DFT results

crystal & space group & method & remark & formation energy [eV per atom] \\
\hline
Ni$_{2}$CuAg$_{5}$Al$_{2}$ & #6 & MACE-MPA-0 (machine-learned potential) & - & 0.12 \\
Ta$_{3}$Cr$_{2}$Mn & #65 & LDA & doubtful: it includes the strain energy of another functional's geometry & -0.09 \\